Computed values

compound	case	theory	result
gaseous CoHCl	name: chlorohydridocobalt	ωB97M-V without VV10//ωB97X-D3(BJ)	permanent dipole moment (PDM) 1.60 D
gaseous MoF5(OtBu)	-	PBE0-D3(BJ)	dipole moment of the molecule, μ 6.24 D; E(HOMO) -9.93 eV; calculated ε_LUMO − ε_HOMO 5.53 eV; ZPE 362.9 kJ mol⁻¹; S° at T = 298 K 502 J/(mol K); harmonic vibrational frequency of the most intense IR band 706 1/cm
gaseous [ZnMe(OMe)]2	-	PBE0-D3(BJ)	dipole moment of the molecule, μ 0.12 D; E(HOMO) -7.17 eV; calculated ε_LUMO − ε_HOMO 6.69 eV; ZPE 406.4 kJ mol⁻¹; S° at T = 298 K 536 J/(mol K); harmonic vibrational frequency of the most intense IR band 1128 1/cm
gaseous RuH(SiH3)(dmbd)(CO)2	dmbd: 2,3-dimethylbutadiene	ωB97X-D3(BJ)	electric dipole magnitude 2.98 D
gaseous Sn(OH)(OiPr)	name: hydroxo(isopropoxo)tin	ωB97M-V without VV10//ωB97X-D3(BJ)	permanent dipole moment (PDM) 2.27 D
gaseous ZnCl(NSi2H6)	NSi2H6: disilylamido	PBE0-D3(BJ)	dipole moment of the molecule, μ 0.99 D; E(HOMO) -7.72 eV; calculated ε_LUMO − ε_HOMO 6.24 eV; ZPE 150.7 kJ mol⁻¹; S° at T = 298 K 398 J/(mol K); harmonic vibrational frequency of the most intense IR band 945 1/cm
gaseous Hacac	Hacac: acetylacetone (enol)	PBE0-D3(BJ)	static dipole moment 3.17 D; HOMO energy (E_HOMO) -7.04 eV; calculated HOMO–LUMO separation 5.80 eV; zero-point energy 322.8 kJ mol⁻¹; standard-state entropy at 298 K 366 J/(mol K)
gaseous Co(SiH2Cl)(tmeda)Cl	tmeda: tetramethylethylenediamine	ωB97X-D3(BJ)	electric dipole magnitude 7.77 D
gaseous Al(OB(OSiH3)2)(CH3CH(CH3)O)(CH3)	-	ωB97X-D3(BJ)	electric dipole magnitude 2.66 D
isolated neutral Rb–Rh atom pair	sign convention: + for a positive Rh end, state: lowest found	scalar-relativistic r2SCAN	dipole moment at a separation of 1.3 Å 0.95 D; dipole moment at a separation of 1.4 Å 0.57 D; dipole moment at a separation of 1.5 Å 0.03 D; dipole moment at a separation of 1.6 Å -0.60 D; dipole moment at a separation of 1.8 Å -1.92 D; dipole moment at a separation of 2 Å -3.20 D
isolated neutral Hf–Bi atom pair	sign convention: + for a positive Bi end, state: lowest found	scalar-relativistic r2SCAN	dipole moment at a separation of 1.6 Å -0.27 D; dipole moment at a separation of 1.8 Å -1.76 D; dipole moment at a separation of 2 Å -2.65 D; dipole moment at a separation of 2.2 Å -3.44 D; dipole moment at a separation of 2.4 Å -3.85 D
gaseous Nb((CH3)3CN)(N(CH3)2)2Cl	-	ωB97X-D3(BJ)	electric dipole magnitude 3.22 D
an isolated pair of neutral S and Sc atoms	lowest electronic state found, positive if the Sc end is positive	scalar-relativistic r2SCAN	dipole moment at a separation of 0.45 Å 6.46 D; dipole moment at a separation of 0.5 Å 6.36 D; dipole moment at a separation of 0.6 Å 3.88 D; dipole moment at a separation of 0.7 Å 2.58 D; dipole moment at a separation of 0.8 Å 1.45 D; dipole moment at a separation of 0.9 Å 1.62 D
gaseous Hf(OSiH2OSiH2OCH3)(MeCp)2(CH3)	-	ωB97X-D3(BJ)	electric dipole magnitude 2.58 D
gaseous ZnClI	name: chloroiodozinc	ωB97M-V without VV10//ωB97X-D3(BJ)	permanent dipole moment (PDM) 0.83 D
an isolated pair of neutral O and Se atoms	lowest electronic state found, positive if the Se end is positive	scalar-relativistic r2SCAN	dipole moment at a separation of 1 Å -0.81 D; dipole moment at a separation of 1.1 Å -0.21 D; dipole moment at a separation of 1.2 Å 0.37 D; dipole moment at a separation of 1.3 Å 0.88 D; dipole moment at a separation of 1.4 Å 1.32 D; dipole moment at a separation of 1.5 Å 1.66 D